Calculated properties

- GaF3(01-12) at its sixfold site, reaction Ga(HCOO)3* → Ga vacancy + Ga(HCOO)3(g) at a top Ga atom (originally bonded to 6 F), 2.01 nm² cell: rev-vdW-DF2//r2SCAN+rVV10 (remark: not checked against measurements; a state may be metastable) desorption energy of the etch product 4.29 eV